underdense amorphous InGaZnO₄ of density 5.53 g/cm³, O atom (neighbours Ga at 1.82 Å (which has 4 O), Ga at 1.89 Å (3 O), In at 2.06 Å (5 O); 3.01 Å from the defect) at an O vacancy (charge 0; the missing O was bonded to 2 In, 1 Ga and 1 Zn; nearest metals Ga at 1.4 Å, Zn at 1.6 Å, In at 2.5 Å, In at 2.9 Å and Ga at 3.1 Å), spectral broadening 1 eV, measured ZnO peak used as the energy calibration standard
functional: r2SCAN with a full core hole
remark: such values missed their lab check; a learned potential made the glass
O K-edge absorption onset at a cross section of 0.25 Mb: 532.44 eV
E_centroid (O K-edge XAS, 528–548 eV): 538.66 eV
photon energy of the 1st of 2 absorption maxima at the oxygen K edge: 535.0 eV
O K-edge NEXAFS peak energy (2nd peak out of 2): 542.9 eV